Computed values

Al3Hf (I4/mmm), freestanding nanowire (growth direction [001], diameter 0.94 nm), D0₂₂ phase, 36 atoms per 1D cell, Al27Hf9, 300 K, j ∥ wire axis; RPBE on rescaled r2SCAN geometries (remark: not checked against measurements; partly reconstructed from the ideal cut; a lower structure may have been missed); ballistic conductance at E − EF = -0.2 eV 1.97 G₀; ballistic conductance at E − EF = -0.1 eV 2.09 G₀; ballistic conductance at E − EF = +0.1 eV 1.08 G₀; ballistic conductance at E − EF = +0.2 eV 1.71 G₀
ScAl (Pm-3m), free-standing 1.08 nm diameter [100] nanowire, 16 atoms per repeat, as Al8Sc8, 300 K, current along the wire; PBEsol on rescaled r2SCAN geometries (remark: not checked against measurements; functionals differ widely on its moments; its moments gain little, and may vanish with more k-points); ballistic conductance at E − EF = -0.2 eV 7.82 G₀; ballistic conductance at E − EF = -0.1 eV 6.44 G₀; ballistic conductance at E − EF = +0.1 eV 9.74 G₀; ballistic conductance at E − EF = +0.2 eV 7.71 G₀
Al3Zr (I4/mmm), freestanding nanowire (growth direction [110], diameter 0.56 nm), Strukturbericht D0₂₃, 8 atoms per translational repeat, stoichiometry Al6Zr2, at 300 K, longitudinal current; RPBE on rescaled r2SCAN geometries (remark: not checked against measurements; partly reconstructed from the ideal cut); ballistic conductance at E − EF = -0.2 eV 3.38 G₀; ballistic conductance at E − EF = -0.1 eV 2.58 G₀; ballistic conductance at E − EF = +0.1 eV 2.83 G₀; ballistic conductance at E − EF = +0.2 eV 2.99 G₀
OsSi (Pm-3m), freestanding nanowire (growth direction [100], diameter 0.57 nm), 6-atom Os3Si3 repeat unit, axial transport at 300 K; PBEsol on rescaled r2SCAN geometries (remark: not checked against measurements; functionals differ widely on its moments; its moments gain little, and may vanish with more k-points; very sensitive to the Fermi level); ballistic conductance 3.24 G₀; ballistic electrical conductance divided by cross-section area 0.970 ×10¹⁵ S/m²; (G_bal/A)/(G_bal/A)_bulk 2.18; (σ/τ)/(σ/τ)_bulk at equal constant τ 0.856
ZrSi2 (Cmcm), freestanding nanowire (growth direction [001], diameter 0.59 nm), 6-atom Zr2Si4 repeat unit, axial transport at 300 K; RPBE on rescaled r2SCAN geometries (remark: not checked against measurements); ballistic conductance 2.63 G₀; ballistic electrical conductance divided by cross-section area 0.732 ×10¹⁵ S/m²; (G_bal/A)/(G_bal/A)_bulk 1.92; (σ/τ)/(σ/τ)_bulk at equal constant τ 1.65; G↑/(G↑ + G↓) in the ballistic limit (↑ = majority spin) 81 %
Pt2Si (I4/mmm), freestanding nanowire (growth direction [110], diameter 0.65 nm), 12-atom Pt8Si4 repeat unit, axial transport at 300 K; RPBE on rescaled r2SCAN geometries (remark: not checked against measurements; partly reconstructed from the ideal cut); ballistic conductance at E − EF = -0.2 eV 2.01 G₀; ballistic conductance at E − EF = -0.1 eV 2.22 G₀; ballistic conductance at E − EF = +0.1 eV 2.07 G₀; ballistic conductance at E − EF = +0.2 eV 2.87 G₀
Ni2Si (Pnma), freestanding nanowire (growth direction [100], diameter 0.81 nm), 24-atom Ni16Si8 repeat unit, axial transport at 300 K; PBEsol on rescaled r2SCAN geometries (remark: not checked against measurements; partly reconstructed from the ideal cut; very sensitive to the Fermi level); ballistic conductance at E − EF = -0.2 eV 3.24 G₀; ballistic conductance at E − EF = -0.1 eV 3.28 G₀; ballistic conductance at E − EF = +0.1 eV 4.02 G₀; ballistic conductance at E − EF = +0.2 eV 5.48 G₀